First-principles data

[hybrid DFT (HSE06)] HZO [Pc, #7], W-H pair (W_Hf–H_i), net spin 2 μB at charge +1 and 1 μB at charge 0, in a metastable form at charge +1: (+1/0) thermodynamic transition level above the valence band edge = 3.69 eV, (+1/0) thermodynamic transition level below the conduction band edge = 1.93 eV
[hybrid DFT (HSE06)] ferroelectric orthorhombic hafnium oxide, Hf-site Ir (Ir_Hf) (remark: spin-orbit coupling matters here, and is left out; less sure for a partly filled d or f shell; an unsure finite-size correction; the host's gap may be too narrow): (−3/−5) thermodynamic transition level above the valence band edge = 4.99 eV, (−3/−5) thermodynamic transition level below the conduction band edge = 1.11 eV
[hybrid DFT (HSE06)] m-zirconia, O-site As (As_O), on the O site with 4 Zr neighbours at a mean 2.21 Å, net spin 1 μB at charge +4 and 0 μB at charge +3 (remark: it has rearranged away from the named sites; one charge is never the lowest (negative U)): (+4/+3) thermodynamic transition level above the valence band edge = 1.66 eV, (+4/+3) thermodynamic transition level below the conduction band edge = 3.63 eV
[r²SCAN with HSE06 band edges] alpha-Ga2O3 [R-3c], interstitial Pd (remark: a lower state may be missing; less sure for a partly filled d or f shell; an unsure finite-size correction; the host's gap may be too narrow): (+4/+3) thermodynamic transition level above the valence band edge = 1.81 eV, (+4/+3) thermodynamic transition level below the conduction band edge = 2.83 eV, (+3/+2) thermodynamic transition level above the valence band edge = 2.08 eV, (+3/+2) thermodynamic transition level below the conduction band edge = 2.56 eV
[DD-RSH-CAM] AlGa3P4 [P-43m, #215], Ga-site Mo (Mo_Ga), an ordered alloy (remark: less sure for a partly filled d or f shell): (+1/0) thermodynamic transition level above the valence band edge = 1.18 eV, (+1/0) thermodynamic transition level below the conduction band edge = 1.20 eV, (0/−1) thermodynamic transition level above the valence band edge = 1.81 eV, (0/−1) thermodynamic transition level below the conduction band edge = 0.57 eV
[r²SCAN+rVV10] N_i (within the layer) in free-standing single-layer InSe (remark: such values missed their lab check): (+1/0) thermodynamic transition level above the valence band edge = 0.14 eV, (+1/0) thermodynamic transition level below the conduction band edge = 1.93 eV, absolute (+1/0) transition level (vacuum level = 0) = -6.12 eV, (0/−1) thermodynamic transition level above the valence band edge = 1.01 eV, (0/−1) thermodynamic transition level below the conduction band edge = 1.06 eV, absolute (0/-1) transition level (vacuum level = 0) = -5.26 eV
[DD-RSH-CAM + a hydrogenic model with r²SCAN's band mass] 1T-HfS2 [P-3m1], interstitial Ag (remark: a lower state may be missing; less sure for a partly filled d or f shell; this method missed its lab check): (+1/0) thermodynamic transition level above the valence band edge = 2.04 eV, (+1/0) thermodynamic transition level below the conduction band edge = 0.02 eV
[hybrid DFT (HSE06)] wurtzite AlN [P63mc], Mg on Al's site next to Ti on Al's site, in its lowest form at each charge (remark: not checked against measurements): (+1/0) thermodynamic transition level above the valence band edge = 0.21 eV, pressure coefficient of the energy separation from the VBM up to the (+1/0) level = -5 meV/GPa, shift per unit pressure of the (+1/0) trap depth measured from the conduction band edge, EC − ET = 48 meV/GPa
[hybrid DFT (HSE06)] 4H-silicon carbide, Ga-vacancy pair (Ga_Si–V_Si), on the hexagonal site of Si and the hexagonal site of Si, net spin 2 μB at charge -1 and 3 μB at charge -2 (remark: the same atoms are lower as another defect; the spin is unsure; may be a broken-symmetry spin state; the pair isn't bound at some charges): (−1/−2) thermodynamic transition level above the valence band edge = 1.74 eV, (−1/−2) thermodynamic transition level below the conduction band edge = 1.40 eV
[DFT (r2SCAN)] α-alumina, N-vacancy pair (N_O–V_O), net spin 1 μB at charge +2 and 0 μB at charge +1, in a metastable form at charge +2 (remark: this method missed its lab check): (+2/+1) thermodynamic transition level above the valence band edge = 0.97 eV, (+2/+1) thermodynamic transition level below the conduction band edge = 6.18 eV
[hybrid DFT (HSE06)] gallium nitride, F-Ge pair (F_N–Ge_Ga), net spin 1 μB at charge +2 and 0 μB at charge +1 (remark: one charge is never the lowest (negative U); the pair isn't bound at some charges): (+2/+1) thermodynamic transition level above the valence band edge = 1.42 eV, (+2/+1) thermodynamic transition level below the conduction band edge = 1.80 eV
[DD-RSH-CAM] Al3InP4 [P-43m, #215], In-site Mo (Mo_In), an ordered alloy (remark: less sure for a partly filled d or f shell): (+1/0) thermodynamic transition level above the valence band edge = 1.41 eV, (+1/0) thermodynamic transition level below the conduction band edge = 1.14 eV, (0/−1) thermodynamic transition level above the valence band edge = 1.97 eV, (0/−1) thermodynamic transition level below the conduction band edge = 0.58 eV